Simulation summary

## orthorhombic ZrAl2Ge [Pmma, No. 51], (001) surface plane
r²SCAN results
work function: 3.8 eV